First-principles data

| Crystal | Space group | Method | Average volume per atom [Å³ per atom] |
|---|---|---|---|
| Ga6P3AsSb2 | P3m1 | r²SCAN | 23.4 |
| SrCaSn4O10 | P1 | HSE06 | 13.5 |